Calculated properties

r2SCAN+rVV10 predicts that a W atom (bonded to 6 C) of intact adsorbed W(CO)6 on bare β-Si3N4 (0001) surface (at a coverage of 0.67/nm²) (remark: the surface is metastable, as it has a lower form) has a shortest W–C bond of 2.05 Å, a longest W–C bond length of 2.12 Å and a z coordinate relative to the highest non-hydrogen atom of the slab without adsorbate of 2.3 Å.
PBEsol on HSE06 geometries predicts that a S-on-O substitution complexed with a N-on-O substitution in baddeleyite-type hafnium oxide (charge 0, spin 1/2, on the O site with 4 Hf at a mean 2.20 Å and the O site with 3 Hf at a mean 2.08 Å, about C1 symmetry, nucleus: Hf with 6 O at 2.04 to 2.27 Å and 1 S at 2.43 Å, 4.15 Å from the atom with the most spin) (remark: this charge is never the stable one) has a spin-up minus spin-down electron count in the atom's Voronoi cell of 0.013 electrons.
ωB97M-V/SMD//B3LYP-D4 with no outer waters predicts that the complexation reaction [CuBr(H2O)3] + Br⁻ → [CuBr2]⁻ + 3 H2O in water (remark: this method missed its lab check; the method's mean absolute error on like measurements is 9.3 log units) has a decadic logarithm of the complexation constant at 25 °C of 12.2 and a standard reaction free energy ΔG° at 25 °C of -69.9 kJ mol⁻¹.
PBEsol ΔSCF on r2SCAN+rVV10 geometries predicts that a Cl atom (in Cl3Si; bonded to Si, and to Ti of the surface; one of 4 alike) of the adsorbed product of the step Si2Cl6 → SiCl3* + SiCl3* (SiCl3 = trichlorosilyl) on clean (100)-oriented TiN surface (at a coverage of 0.86/nm²) (remark: its lab check passed, but had no case like this; the product may have lower forms) has a binding energy of the Cl 2p3/2 photoemission line (zero at the Fermi level, calibrated using one measured line) of 199.78 eV.
HSE06+rVV10 on r2SCAN+rVV10 geometries gives one Cs atom on free-standing monolayer InSe with one Se vacancy in the upper face (remark: the same calculation in r2SCAN+rVV10 missed its lab check) a depth of the deepest binding site below the free-atom energy (positive if bound) of 2.61 eV and an energy change from an adatom on the pristine sheet to the most stable site of -0.80 eV.
HSE06 hybrid DFT predicts that a Bi-on-Se substitution in orthorhombic antimony selenide (4c site, 3 antimony neighbours, average distance 2.87 Å, chemical potentials fixed at the pure-element values) (remark: not checked against measurements) has a defect formation energy of the -1 charge state for EF at the valence band edge of 2.18 eV.
RPBE on r2SCAN geometries gives Al_i in amorphous Ru37Ta37N26 (seeded in the largest open-volume sites and relaxed, site-averaged) (remark: not checked against measurements; a learned potential made the glass) an incorporation energy with respect to bulk Al of 0.14 eV.
HSE06 on r2SCAN geometries gives an In atom (neighbours O at 2.08, 2.13, 2.18, 2.26 and 2.30 Å; H at 1.84 Å; nearest metal Ga at 3.09 Å; 1.84 Å from the defect) at an O vacancy holding one H (charge -1; as H on metal; the missing O was bonded to 1 In and 2 Ga; nearest metals Ga at 1.6 Å, Ga at 1.6 Å, In at 2.3 Å, In at 3.4 Å and Ga at 3.6 Å) in amorphous In-Ga-O with In:Ga = 1:1 (remark: such values missed their lab check, which had only other elements; a learned potential made the glass; metals trap two of the electrons, and in HSE06 such forms are almost never as stable as charge +1) a ¹¹⁵In nuclear quadrupole coupling constant (C_Q) of -114 MHz and a quadrupolar asymmetry parameter ηQ of 0.43.
G0W0@ωB97X-D3(BJ)//ωB97X-D3(BJ) gives gaseous RhCp(C4H6) (name: (butadiene)(cyclopentadienyl)rhodium) (remark: not checked against measurements) an EB of occupied level 7 (numbered from the HOMO, degenerate levels grouped) of 11.3 eV, an EB of occupied level 8 (numbered from the HOMO, degenerate levels grouped) of 12.9 eV, an EB of occupied level 9 (numbered from the HOMO, degenerate levels grouped) of 13.1 eV, an EB of occupied level 10 (numbered from the HOMO, degenerate levels grouped) of 13.7 eV, an EB of occupied level 11 (numbered from the HOMO, degenerate levels grouped) of 14.0 eV and an EB of occupied level 12 (numbered from the HOMO, degenerate levels grouped) of 14.9 eV.
r2SCAN meta-GGA predicts that a Si-on-Zr substitution complexed with a N-on-O substitution in monoclinic zirconia (ground-state structure at each charge state q) (remark: the supercell may bias an open shell's anisotropy; not checked against measurements) has a sensitivity of the defect formation energy to biaxial tensile strain in the (001) plane, charge state +2, electron chemical potential at the VBM of 63 meV/% and a ∂E_form/∂ε for [100] uniaxial loading with free lateral relaxation, tensile strain positive, charge +2, Fermi energy at the VBM of 63 meV/%.
G0W0@ωB97X-D3(BJ)//ωB97X-D3(BJ) predicts that gaseous InMe2(OMe) (name: methoxodimethylindium) has an EB of occupied level 1 (numbered from the HOMO, degenerate levels grouped) of 9.4 eV.
r2SCAN-D4/SMD//B3LYP-D4 gives the aqueous cleavage of the B-O bond of [BF3-OSiH3]⁻ (a cluster model of borosilicate glass) by OH⁻ (3 further explicit waters, etchant at 1 mol/L, direct path with no adduct) (remark: this method missed its lab check; continuum solvation is poor at so high a charge) a ΔG‡(25 °C, largest rise from reactants or any earlier minimum) of 179.6 kJ mol⁻¹ and a common logarithm of the transition-state theory (TST) rate per bond per second in 1 molar etchant at 25 °C of -18.7.
r2SCAN meta-GGA gives ruthenium monosilicide (RuSi) (#221) (under uniaxial tension along [221], all other stress components relaxed) (remark: past the first instability in r2SCAN) a min. phonon freq. (7.5% tensile strain, small-supercell q-points, excl. Γ acoustic modes, imaginary if < 0) of -0.83 THz, a min. phonon freq. (10% tensile strain, small-supercell q-points, excl. Γ acoustic modes, imaginary if < 0) of -3.03 THz and a min. phonon freq. (15% tensile strain, small-supercell q-points, excl. Γ acoustic modes, imaginary if < 0) of -4.34 THz.
HSE06 on r2SCAN+rVV10 geometries gives Eu:Hf0.5Zr0.5O2 in the antipolar Pbca phase, 12.5 cation% Eu, with compensating V_O on 3.12% of O sites (zero pressure, one Hf14Zr14Eu4O62 SQS) (remark: not checked against measurements; 4f levels left out) an energy of the highest filled state with respect to the polar Pca2_1 phase's, with the anions as the alignment reference of -0.05 eV and a ΔE_CBM vs polar Pca21 phase (anion alignment) of -0.04 eV.
LAK ΔSCF on r2SCAN geometries gives the metal atom (of those within 4 Å) whose 1s level changes most at an O vacancy (charge +2) in amorphous In-Ga-O with In:Ga = 2:1 (remark: not checked against measurements; a learned potential made the glass; some sites aren't minima in HSE06; some sites include a lasting rearrangement of the glass) an intersite spread in the chemical shift of the Ga 2p photoelectron binding energy (1σ, restricted to the 14 sites where that atom is Ga) of 0.27 eV.
harmonic transition-state theory on rev-vdW-DF2 predicts that *C2H5 → *C2H4 + *H on Ni2Al3(10-11) (Al-terminated) (remark: this method missed its lab check on barriers) has a log10 of the forward rate coefficient in s⁻¹ at 200 °C of 0.9, a log10 of the forward rate coefficient in s⁻¹ at 300 °C of 3.0, a log10 of the forward rate coefficient in s⁻¹ at 400 °C of 4.5 and a log10 kb (s⁻¹ per site, unit coverages) at 300 °C of 0.8.
LAK on r2SCAN geometries gives a hydroxyl's H at an O vacancy holding two H (charge +2) in amorphous In-Ga-O with In:Ga = 1:2 (remark: such values missed their lab check, which had only other elements; a learned potential made the glass; some sites aren't minima in HSE06; some sites include a lasting rearrangement of the glass) a site-averaged ²H NMR quadrupolar coupling magnitude C_Q (8 sites) of 0.245 MHz, a ²H C_Q magnitude (min. of 8 sites) of 0.187 MHz, a maximum magnitude of the ²H quadrupolar coupling constant C_Q over 8 sites of 0.283 MHz and a SD (1σ) of abs(C_Q) for ²H over 8 sites of 0.035 MHz.
ωB97M-V/SMD//B3LYP-D4 predicts that OH⁻-induced splitting of the Sn–N bond in the oxidized tin nitride surface model SnF3-NHSn(OH)3 under aqueous conditions (hydrolytic pathway, 1 M etchant, 3 added explicit waters) (remark: this method missed its lab check; the change with temperature is unreliable; rough, as its top isn't a saddle; the metal has fewer neighbors than in many solids, so may react far more easily than its film; the metal may hold too few waters; ωB97M-V's barriers on metals are below measured ones; forms with a further bridge, which can be much lower, were left out) has a ΔG‡(80 °C, largest rise from reactants or any earlier minimum) of 91.7 kJ mol⁻¹ and a common logarithm of the transition-state theory (TST) rate per bond per second in 1 molar etchant at 80 °C of -0.7.
LAK on r2SCAN geometries gives an O atom (bonded to 4 In at 2.11 to 2.32 Å) in a-InGaZnO (In:Ga:Zn = 2:3:1) (pristine, quenched model 5) (remark: such values missed their lab check; a learned potential made the glass) a ¹⁷O quadrupolar coupling constant C_Q of 4.19 MHz.
transition-state theory on r2SCAN+rVV10 gives one Si atom on free-standing graphene with a divacancy rebuilt as three pentagons and three heptagons (remark: not checked against measurements; bonds of the sheet break open; rough, by a factor of ten or more; no tunnelling) a log10 of the rate constant in s⁻¹ for crossing the barrier through the sheet from the landing site at 25 °C of -41.0, a log10 of the prefactor for crossing the barrier through the sheet in s⁻¹, from where it lands, 25 °C of 12.4, a log10 of the rate constant in s⁻¹ for crossing the barrier through the sheet from the landing site at 400 °C of -11.2 and a log10 of the prefactor for crossing the barrier through the sheet in s⁻¹, from where it lands, 400 °C of 12.4.
r2SCAN with half a core hole gives an O atom (neighbours Ga at 1.89 Å (which has 4 O), Ga at 1.92 Å (4 O), Ga at 1.97 Å (6 O), Zn at 2.07 Å (6 O)) in amorphous Ga-Zn-O with Ga:Zn = 5:1 (pristine, quenched model 3, 1 eV broadening, energies calibrated against the measured ZnO peak) (remark: not checked against measurements; a learned potential made the glass) a maximum cross-section σ_max of the 1st of 3 O K-edge absorption peaks of 1.35 Mb, an O K-edge XAS peak cross-section (peak 2 of 3) of 1.16 Mb and a σ_peak (O K-edge XAS, peak 3 of 3) of 0.73 Mb.
r2SCAN+rVV10 gives the reaction Zn(CH3)2(g) → ZnCH3* + CH3* (dissociative adsorption) at two atoms of one trimer (bare As and bare As) on clean GaAs(111)B-2×2 (1.66 nm² cell) a ZPE(TS) − ZPE(adsorbed state) of -0.03 eV, a zero-point vibrational contribution to the energy of the activated complex, relative to the separated reactants of 0.02 eV, a ΔZPE_ads before reaction of 0.04 eV and a zero-point correction to ΔE_rxn, from the separated reactants to the product of 0.07 eV.
r2SCAN meta-GGA predicts that interstitial H in amorphous In-Mg-O with an In/Mg atomic ratio of 5/1 (structure 4, 145 atoms per cell, EF = EC, μ = ½E(H2)) (remark: a learned potential made the glass; the activation energy is too high, to judge by measurements on In-Ga-Zn oxides) has an E_f + Em (lowest formation energy, long-range migration barrier), q = +1 of -0.21 eV.
B3LYP-D4/C-PCM predicts that the third intermediate along the aqueous H3PO4 etching pathway of AlP, modeled as Al-P bond cleavage in the Al(OH)2(H2O)-PH2 cluster (3 further explicit waters, etchant at 1 mol/L, a path on which the metal first binds the new group; at this point: with the bond whole and a new group other than water on the metal) has an Al–P_LG distance (LG: leaving group) of 2.738 Å.